compound	case	theory	remark	result
an O vacancy near the interface of amorphous HfO2 on amorphous InGaZnO4	4.0 Å into the amorphous InGaZnO4 from interface 1, at a site bonded to 3 Ga	HSE06	one site in one model	M$_{tot}$ (spin) for charge state +2 0.00 Bohr magnetons; R$_{min}$(Ga-Ga) across the vacancy (charge +2) 3.27 angstrom
amorphous In-Zn oxide (In:Zn = 1:2)	In atom (with a share of the trapped electrons; neighbours O at 2.09, 2.30 and 2.31 Å; nearest metal Zn at 2.66 Å; 1.48 Å from the defect) at an O vacancy (charge 0; the missing O was bonded to 2 In and 2 Zn; nearest metals In at 1.5 Å, Zn at 1.9 Å, In at 2.6 Å, Zn at 3.0 Å and Zn at 3.0 Å)	LAK ΔSCF on r2SCAN geometries	not checked against measurements; a learned potential made the glass	ΔBE(In 3d) relative to the In mean in the defect-free film 0.15 eV
hydrolysis of the Ge–O bond of Ge(OH)$_3$-OSi(OH)$_3$ (a cluster model of SiGe oxide) in aqueous solution	associative pathway in pure water, 3 extra explicit H2O	PBE0-D3(BJ)/SMD//B3LYP-D4	this method missed its lab check; in ωB97M-V/SMD it lies below a neighboring minimum, so is no barrier from that side	relative Gibbs energy of TS1 (Ge-O formation, 25 °C, separated reactants taken as zero) 20.9 kJ/mol; G$_{rel}$ of the 2nd TS (2 H transfers, T = 25 °C, zero at isolated reactants) 37.6 kJ/mol; ΔG(separated reactants → H-transfer TS3) at 25 °C 41.3 kJ/mol
the gas-phase dissociative ionization e⁻ + NHiPr → iPr⁺ + NH + 2 e⁻	parent molecule: isopropylaminyl radical	r2SCAN-D4//ωB97X-D3(BJ)	not checked against measurements	thermodynamic threshold (T = 0 K) 10.58 eV